When the (001) facet of monoclinic Rh<sub>2</sub>In<sub>9</sub> (space group P2<sub>1</sub>/c) (14.5 Å thick) is calculated with DFT (r2SCAN), the work function is 4.2 eV.

When the (100) facet of tetragonal Zr<sub>2</sub>Si (dizirconium silicide) (space group I4/mmm) (9.7 Å thick) is calculated with hybrid DFT (HSE06), the calculated band gap is 0.0 eV. When bulk Zr2Si (tetragonal, I4/mcm) is measured, the band gap is 0 eV (metallic, no gap).